Computed values

| Compound | Case | Functional | Remark | Result |
|---|---|---|---|---|
| loss of one H from AlH2(N(CH3)3)* to form AlH(N(CH3)3)* and H* on Al-terminated Al3Ta(110) | - | optB88-vdW//rev-vdW-DF2 | the same calculation in rev-vdW-DF2 missed its lab check; the saddle is mainly another motion than the bond's breaking; the top lies below the separated reactants or products | forward activation barrier from the adsorbed reactant 0.47 eV |
| Hf0.5Zr0.5O2:Al (Pca2₁, 6.25% cation-site substitution, 1.56% of O sites vacant for charge balance) | fully relaxed Hf15Zr15Al2O63 supercell, one special quasi-random structure | r²SCAN+rVV10 | - | mean Born dynamical charge of Al 3.36 e; mean Born dynamical charge of Hf 5.20 e; mean Born dynamical charge of Zr 5.28 e; mean Born dynamical charge of O -2.60 e |
| hydroxylated m-ZrO2(-111) with 4.5 bridging OH/nm² | band of the bend of OH bonded to Hf and Zr (the highest in wavenumber of 3 such; one mode per cell) at the reacting site after the step O-H* + HfCl4 → O-HfCl3* + HCl, A_cell = 1.3 nm² | GGA-PBEsol | such values missed their lab check in r2SCAN+rVV10; the product may have lower forms | harmonic frequency 727 cm^-1 |
| bare (0001)-oriented β-Si3N4 surface | surface N atom (bonded to H and 2 Si; 0.3 Å below the adsorbate-free surface's top heavy atom) beside reacted HBr (split into Br (on Si) and H (on N)), at a coverage of 0.67/nm² | r²SCAN+rVV10 | the surface is metastable, as it has a lower form; other products may be lower | internuclear distance of the nitrogen-hydrogen bond 1.01 Å; distance from N to its nearest bonded Si neighbour 1.71 Å; maximum N–Si bond length 1.72 Å |